Computed values

Mo1 O9 Sr3 V2 (space group P4/mmm, #123); r2SCAN meta-GGA; volume 11.8 Å³/atom
B1 F7 S1(11-23) slab (space group R3m, #160); r2SCAN+rVV10; surface energy 0.18 J/m2
C6 Hf1 Nb2 Ta9 (space group Cm, #8); r2SCAN meta-GGA; bulk modulus 266 GPa
O14 Sr5 W3 (space group P2_1/c, #14); r2SCAN+U; calculated least direct gap 2.96 eV
NdZnSi (space group P-6m2); r2SCAN meta-GGA; formation energy -0.73 eV/atom
F2 O3 Ti2 (space group Immm, #71); r2SCAN meta-GGA; density 3.38 g/cm³; energy above competing phases 21 meV/atom; cohesive energy 6.23 eV/atom
N3 Y1 Zr2 (space group I4/mmm, #139); isotropic Eliashberg theory in PBEsol; superconducting temperature by isotropic Eliashberg theory 5.0 K
CsCuGeSe3 (space group P2221); Boltzmann equation in r2SCAN; share of the lattice thermal conductivity that is tunnelling between modes in r2SCAN at 300 K 10 %; ratio of the best direction's lattice thermal conductivity to the worst's at 300 K by the Boltzmann equation in r2SCAN 1.72; lattice thermal conductivity in its worst direction at 300 K by the Boltzmann equation in r2SCAN 0.89 W/(m K); mean width of the phonons, as a share of their frequency, in r2SCAN at 300 K 3.0 %; mean lattice thermal conductivity at 300 K by the Boltzmann equation in r2SCAN 1.26 W/(m K)
Mn1 Ni2 Sc1 (space group P4/mmm, #123); r2SCAN meta-GGA; bulk modulus 127 GPa
AgZnAuSiTe4 (space group I-4); r2SCAN meta-GGA; volume 29.5 Å³/atom
Al2 Ca2 Dy2 Ni1 O11 Sr2 (space group C2/m, #12); fully quasi-harmonic phonons in HSE06 (with r2SCAN's k-mesh correction); mean linear thermal expansion at 300 K in the full quasi-harmonic approximation by HSE06 12.7 10⁻⁶/K
Fe2 O1 S2 Sr1 (space group Pmmn, #59); Boltzmann equation in r2SCAN; share of the lattice thermal conductivity that is tunnelling between modes at 300 K by the Boltzmann equation in r2SCAN 3.27 %; mean width of the phonons, as a share of their frequency, in r2SCAN at 300 K 2.0 %
Ba6Zn2Ga (space group Fmmm); optB86b-vdW; volume 41.0 Å³/atom
CdScTe (space group P4/nmm); r2SCAN+rVV10; bulk modulus 61 GPa
V2O5 (space group Cc); r2SCAN+D4; density 3.31 g/cm³; energy above competing phases 20 meV/atom; vs experiment: V2O5 (shcherbinaite, Pmmn): density 3.36 g/cm³ (synthetic)
As2 Li1 Sn2 (space group R-3m, #166); phonons alone in r2SCAN, at 300 K; mean free path of electrons at 300 K in r2SCAN 3.5 nm
B6 Sc1 Ti2 (space group P6/mmm, #191); r2SCAN meta-GGA; shear modulus 252 GPa; Young's modulus 558 GPa
Hf3 N4 Sc1 (space group Pm-3m, #221); r2SCAN meta-GGA; density 11.52 g/cm³; energy above competing phases 7 meV/atom; cohesive energy 7.34 eV/atom; states at Fermi level 0.25 per eV per atom
As1 Ga1 Ge1 Se1 (space group P6_3mc, #186), wavelength: 580, thickness: 500, diameter: 5, bias: 0, gap: HSE06, bands: semilocal; HSE06, with r2SCAN's spin-orbit correction; calculated band gap in the photodiode 1.07 eV
Tb4Fe2O9 (space group P21/c); r2SCAN meta-GGA; bulk modulus 126 GPa
Ba3 Bi2 O6 (space group I4/mmm, #139); r2SCAN meta-GGA; density 7.23 g/cm³; energy above competing phases 42 meV/atom; cohesive energy 4.70 eV/atom
Al2 As3 Ga1 (space group Imm2, #44); HSE06 hybrid DFT; calculated least direct gap 2.32 eV
3R-CuAlO2, temperature: 300; Boltzmann equation in r2SCAN; mean width of the phonons, as a share of their frequency, at 300 K by the Boltzmann equation in r2SCAN 1.78 %; share of the lattice thermal conductivity that is tunnelling between modes at 300 K by the Boltzmann equation in r2SCAN 0.25 %
Sc6Fe16Ga7As (space group Fm-3m); r2SCAN meta-GGA; density 6.45 g/cm³; cohesive energy 4.32 eV/atom; states at Fermi level 0.49 per eV per atom